First-principles data

At the DFT-r2SCAN level, MgFe3Pd12 (P4/mmm) shows a magnetization M of 0.85 μ_B/atom.